Calculated properties

* reaction Si(CH3)3(N(CH3)2)* → Si(CH3)2(N(CH3)2)* + CH3* on Mo(110): rev-vdW-DF2 (remark: not checked against measurements) energy of reaction with all species adsorbed separately -1.41 eV
* a-SiO2 with a surface OH coverage of 4.1 per nm², reaction O-H* + MoO2Cl2 → O-MoO2Cl* + HCl at a full inhibitor layer of 1,3-dimethylimidazol-2-ylidene (bound by IMe + H* → C5H9N2*; 0.7 per nm²), 1.45 nm² periodic slab model: HSE06-D3(BJ)//r2SCAN+rVV10 (remark: not checked against measurements; includes a rearrangement of the surface; one patch of a glass that a learned potential made; the slab has a lower form) E(separated products) − E(separated reactants) -0.18 eV
* elementary step Ta((CH3)3CNH2)(NH2)* → Ta(NH2)* + (CH3)3CNH2* over ε-TaN(10-11) with N termination: RPBE//rev-vdW-DF2 (remark: this method puts whole depositions too far uphill) energy of reaction with all species adsorbed separately -0.03 eV
* the reaction BH3* + F* → BH2* + HF* on Ir(111): optB88-vdW//rev-vdW-DF2 (remark: not checked against measurements) energy of reaction with all species adsorbed separately 0.10 eV
* dissociation of surface-bound cyclo[CH(SiCl)CHCHCHCH] into cyclo[CH(Si)CHCHCHCH]* and Cl* on CoSi2(111) terminated by Si: rev-vdW-DF2 (remark: not checked against measurements) energy of reaction with all species adsorbed separately 0.05 eV
* surface reaction SiI2_ad → SiI_ad + I_ad on Si-precovered, Si-terminated C54-TiSi2(111) (17.6 Si_ad nm⁻²), periodic surface cell of 1.36 square nanometres: r2SCAN+rVV10//rev-vdW-DF2 (remark: not checked against measurements; the surface itself rearranges; the layer rearranges into a lower form than its reference; the layer has a lower arrangement that the search missed; the search may have missed a lower arrangement of the layer) energy of reaction with all species adsorbed separately -0.45 eV
* the reaction CH3CH* → CH3* + CH* on Co(0001): RPBE//rev-vdW-DF2 (remark: not checked against measurements) energy of reaction with all species adsorbed separately 0.09 eV
* the reaction Mo(CO)4* → Mo(CO)3* + CO* on Si-terminated hexagonal MoSi2(10-11): optB88-vdW//rev-vdW-DF2 (remark: this method puts whole depositions too far uphill) energy of reaction with all species adsorbed separately -0.70 eV
* CH2C(CH)O* → CHC(CH)O* + H* on Ru(10-15): RPBE//rev-vdW-DF2 (remark: not checked against measurements) energy of reaction with all species adsorbed separately 0.18 eV
* the reaction Ni(acac)* → Ni* + acac* on Al/Ni-terminated NiAl(110) precovered with 6.4 O per nm², 0.94 nm² cell, acac: acetylacetonate: optB88-vdW//rev-vdW-DF2 (remark: this method puts whole depositions too far uphill; the surface itself rearranges; the search may have missed a lower arrangement of the layer) energy of reaction with all species adsorbed separately 0.31 eV
* transfer of one bromine atom from adsorbed MoO2(NH3)Br to the Mo/N-terminated β-Mo2N(001) surface to leave adsorbed MoO2(NH3): r2SCAN+rVV10//rev-vdW-DF2 (remark: this method puts whole depositions too far uphill) energy of reaction with all species adsorbed separately -0.55 eV
* reaction AlH(EtCp)* → AlH* + (EtCp)* on Al/Ir-terminated IrAl(110): RPBE//rev-vdW-DF2 (remark: this method puts whole depositions too far uphill) energy of reaction with all species adsorbed separately -0.13 eV